DFT results

adsorbate-free Ru (0001) facet, F atom (bonded to Hf, and to Ru of the surface; one of 3 alike) of intact adsorbed HfF4, adsorption density 0.99 nm⁻²
functional: r²SCAN ΔSCF on r²SCAN+rVV10 geometries
remark: its lab check passed, but had no case like this
core-level F 1s binding energy (from the Fermi level, calibrated to one measured line): 684.05 eV

(111) face of TiN with a full O adlayer, one-third H-capped, occupying the positions of the missing next N layer, F atom (bonded to Ti of the surface; one of 2 alike) of reacted XeF2 (split into Xe (with no bond to the surface) and 2 × F (on Ti)), adsorption density 1.08 nm⁻²
functional: RPBE ΔSCF on r²SCAN+rVV10 geometries
remark: its lab check passed, but had no case like this; an idealized termination; other products may be lower
core-level F 1s binding energy (from the Fermi level, calibrated to one measured line): 684.64 eV

dried amorphous SiO2, with strained, exposed Si and 1.4 free OH per nm², F atom (in C4F6; bonded to C; F-C 1.31 Å; one of 2 alike) of reacted hexafluorobutadiene (inserted into a surface Si-O bond), coverage 0.69 per nm²
functional: r²SCAN ΔSCF on r²SCAN+rVV10 geometries
remark: its lab check passed, but had no case like this; one small patch, and a learned potential made the glass; the surface is metastable, as it has a lower form; other products may be lower
core-level F 1s binding energy (from the vacuum level of the adsorbate-free surface, calibrated to one measured line): 694.19 eV

adsorbate-free W (110) facet, F atom (bonded to W of the surface; one of 2 alike) of reacted SF6 (split into FS (on W) and 5 × F (on W)), adsorption density 0.88 nm⁻²
functional: r²SCAN ΔSCF on r²SCAN+rVV10 geometries
remark: its lab check passed, but had no case like this; other products may be lower
core-level F 1s binding energy (from the Fermi level, calibrated to one measured line): 683.50 eV

pristine CoSi2(111) terminated by a complete Si–Co–Si triple layer, F atom (in CF2; bonded to C; one of 2 alike) of reacted CF3 (split into CF2 (on Co and Si) and F (on Si)), adsorption density 0.91 nm⁻²
functional: r²SCAN ΔSCF on r²SCAN+rVV10 geometries
remark: its lab check passed, but had no case like this; other products may be lower
core-level F 1s binding energy (from the Fermi level, calibrated to one measured line): 685.55 eV

clean RuAl(110), F atom (bonded to Al and Ru of the surface) of reacted SiF4 (split into F3Si (on Ru) and F (on Al and Ru)), adsorption density 1.00 nm⁻²
functional: PBEsol ΔSCF on r²SCAN+rVV10 geometries
remark: its lab check passed, but had no case like this; other products may be lower
core-level F 1s binding energy (from the Fermi level, calibrated to one measured line): 684.30 eV

amorphous Al2O3 surface with F at an areal density of 7.2 atoms/nm², surface F atom (bonded to Al, and to Si of the adsorbate; 0.1 Å below the adsorbate-free surface's top heavy atom) beside reacted SiF4 (split into F3Si (on Al, F and O) and F (on Al)), adsorption density 0.90 nm⁻²
functional: HSE06 ΔSCF on r²SCAN+rVV10 geometries
remark: its lab check passed, but had no case like this; one small patch, and a learned potential made the glass; the surface is metastable, as it has a lower form; other products may be lower
core-level F 1s binding energy (from the vacuum level of the adsorbate-free surface, calibrated to one measured line): 693.15 eV

H-terminated Si0.5Ge0.5(100)-(2×1) (one H per dimer atom), F atom (in C4F6; bonded to C; F-C 1.37 Å; one of 3 alike) of reacted hexafluorobutadiene (inserted into a surface Ge-Si bond), adsorption density 0.82 nm⁻²
functional: HSE06 ΔSCF on r²SCAN+rVV10 geometries
remark: its lab check passed, but had no case like this; one random arrangement of the alloy; other products may be lower
core-level F 1s binding energy (from the vacuum level of the adsorbate-free surface, calibrated to one measured line): 691.33 eV

bare AlN(10-10), F atom (bonded to W; F-W 1.82 Å; one of 2 alike) of intact adsorbed WF6, coverage 1.08 per nm²
functional: PBEsol ΔSCF on r²SCAN+rVV10 geometries
remark: its lab check passed, but had no case like this; partly dissociated, with a bond stretched by over 18%; at best metastable, as a reacted form is lower; less sure, as electrons probably drifted into a level that the hole pulls down
core-level F 1s binding energy (from the vacuum level of the adsorbate-free surface, calibrated to one measured line): 691.00 eV

bare C54-TiSi2(001), F atom (in C4F5; bonded to C; F-C 1.33 Å) of reacted octafluorocyclobutane (split into F (on Ti), C4F5 (on Ti) and 2 × F (on Si and Ti)), coverage 0.64 per nm²
functional: PBEsol ΔSCF on r²SCAN+rVV10 geometries
remark: its lab check passed, but had no case like this; the thin slab distorts; the surface is metastable, as it has a lower form; other products may be lower
core-level F 1s binding energy (from the Fermi level, calibrated to one measured line): 687.08 eV

OH-terminated amorphous InGaZnO4 (6.9 OH nm⁻²), F atom (bonded to C; one of 6 alike) of intact adsorbed hexafluoroacetylacetone (enol), adsorption density 0.86 nm⁻²
functional: PBEsol ΔSCF on r²SCAN+rVV10 geometries
remark: its lab check passed, but had no case like this; one small patch, and a learned potential made the glass; the surface is metastable, as it has a lower form; at best metastable, as a reacted form is lower; a bond of the surface opens
core-level F 1s binding energy (from the vacuum level of the adsorbate-free surface, calibrated to one measured line): 693.05 eV

amorphous HfO2 surface with F at an areal density of 6.7 atoms/nm², surface F atom (bonded to 2 Hf; 1.6 Å below the surface's top heavy atom; one of 7 alike)
functional: PBEsol ΔSCF on r²SCAN+rVV10 geometries
remark: its lab check passed, but had no case like this; one small patch, and a learned potential made the glass; the surface is metastable, as it has a lower form
core-level F 1s binding energy (from the vacuum level, calibrated to one measured line): 691.17 eV

β-Si3N4(0001) (6.0 NH2/nm², 6.0 NH/nm²), F atom (in F4H2NW; bonded to W; accepting an H bond from N; one of 3 alike) of the adsorbed product of the step N-WF5* + NH3 → N-WF4(NH2)* + HF (earlier: WF6 binds at N-H and loses F as HF), adsorption density 0.67 nm⁻²
functional: PBEsol ΔSCF on r²SCAN+rVV10 geometries
remark: its lab check passed, but had no case like this; the product may have lower forms
core-level F 1s binding energy (from the vacuum level of the adsorbate-free surface, calibrated to one measured line): 688.23 eV

Mo(110), with half a layer of O in threefold hollows (2×1), F atom (in F5W; bonded to W, and to Mo of the surface; one of 2 alike) of the adsorbed product of the step WF6 → WF5* + F*, coverage 0.89 per nm²
functional: PBEsol ΔSCF on r²SCAN+rVV10 geometries
remark: its lab check passed, but had no case like this; the product may have lower forms
core-level F 1s binding energy (from the Fermi level, calibrated to one measured line): 684.46 eV

adsorbate-free Rh (111) facet, F atom (bonded to Rh of the surface; one of 2 alike) of reacted SF6 (split into F3S (on Rh) and 3 × F (on Rh)), adsorption density 1.01 nm⁻²
functional: r²SCAN ΔSCF on r²SCAN+rVV10 geometries
remark: its lab check passed, but had no case like this; other products may be lower
core-level F 1s binding energy (from the Fermi level, calibrated to one measured line): 682.85 eV

hydroxylated wurtzite ZnO(0001), with 5.6 bridging OH per nm², F atom (in F5W; bonded to W, and to Zn of the surface) of the adsorbed product of the step O-H* + WF6 → O-WF5* + HF, coverage 0.92 per nm²
functional: HSE06 ΔSCF on r²SCAN+rVV10 geometries
remark: its lab check passed, but had no case like this; the slab has an unscreened polarization field; the slab's own field lowers the top's lines by roughly 0.2 eV against the substrate's; the product may have lower forms
core-level F 1s binding energy (from the vacuum level of the adsorbate-free surface, calibrated to one measured line): 687.59 eV

adsorbate-free Cu (111) facet, F atom (bonded to Al, and to Cu of the surface; one of 2 alike) of intact adsorbed AlF3, adsorption density 1.14 nm⁻²
functional: r²SCAN ΔSCF on r²SCAN+rVV10 geometries
remark: its lab check passed, but had no case like this
core-level F 1s binding energy (from the Fermi level, calibrated to one measured line): 684.23 eV

adsorbate-free Co (0001) facet, F atom (bonded to 3 Co of the surface; one of 3 alike) of reacted NF3 (split into N (on Co) and 3 × F (on Co)), adsorption density 1.19 nm⁻²
functional: PBEsol ΔSCF on r²SCAN+rVV10 geometries
remark: its lab check passed, but had no case like this; other products may be lower
core-level F 1s binding energy (from the Fermi level, calibrated to one measured line): 683.82 eV

clean InP(110), F atom (bonded to In of the surface) of reacted F2 (split into F (on P) and F (on In)), adsorption density 0.68 nm⁻²
functional: PBEsol ΔSCF on r²SCAN+rVV10 geometries
remark: its lab check passed, but had no case like this; other products may be lower
core-level F 1s binding energy (from the vacuum level of the adsorbate-free surface, calibrated to one measured line): 687.45 eV

hydroxylated (001) face of anatase-phase TiO2 bearing 4.7 terminal OH groups per square nanometer, F atom (bonded to 2 Ti of the surface) of reacted MoF6 (split into F5MoO (with O from the slab, on Ti) and F (on Ti)), adsorption density 0.78 nm⁻²
functional: HSE06 ΔSCF on r²SCAN+rVV10 geometries
remark: its lab check passed, but had no case like this; the real surface's full reconstruction is left out; other products may be lower
core-level F 1s binding energy (from the vacuum level of the adsorbate-free surface, calibrated to one measured line): 690.44 eV

distorted form of the adsorbate-free c-TaN(100) surface, F atom (bonded to Ta of the surface; one of 2 alike) of reacted XeF2 (split into Xe (on Ta) and 2 × F (on Ta)), adsorption density 0.65 nm⁻²
functional: PBEsol ΔSCF on r²SCAN+rVV10 geometries
remark: its lab check passed, but had no case like this; the thin slab distorts; the surface is metastable, as it has a lower form; the slab is probably too thin, so it may be 0.4 eV off; other products may be lower
core-level F 1s binding energy (from the Fermi level, calibrated to one measured line): 684.30 eV

Si(100)-(2×1) with the dangling bond of every dimer atom saturated by one H, F atom (in C4F5; bonded to C; F-C 1.36 Å) of reacted hexafluorobutadiene (split into C4F5 (on Si) and F (on Si)), adsorption density 0.85 nm⁻²
functional: HSE06 ΔSCF on r²SCAN+rVV10 geometries
remark: its lab check passed, but had no case like this; other products may be lower
core-level F 1s binding energy (from the vacuum level of the adsorbate-free surface, calibrated to one measured line): 691.78 eV

bare Ge(100) in the p(2×2) buckled-dimer reconstruction, F atom (bonded to Ge of the surface; F-surface Ge 1.76 Å) of reacted XeF2 (split into Xe (with no bond to the surface) and 2 × F (on Ge)), adsorption density 0.78 nm⁻²
functional: r²SCAN ΔSCF on r²SCAN+rVV10 geometries
remark: its lab check passed, but had no case like this; other products may be lower
core-level F 1s binding energy (from the vacuum level of the adsorbate-free surface, calibrated to one measured line): 688.93 eV

bare monoclinic ZrO2(-111), F atom (bonded to 2 Zr of the surface) of reacted NF3 (split into NO (with O from the slab, with no bond to the surface) and 3 × F (on Zr)), coverage 0.75 per nm²
functional: PBEsol ΔSCF on r²SCAN+rVV10 geometries
remark: its lab check passed, but had no case like this; other products may be lower
core-level F 1s binding energy (from the vacuum level of the adsorbate-free surface, calibrated to one measured line): 690.05 eV